Calculated properties

1. Ti2TaNbSi8 [Pm]: DFT-LDA (remark: doubtful: it includes the strain energy of another functional's geometry) mixing energy relative to TiNbSi4 and TiTaSi4 in the P21/m structure -0.377 meV/atom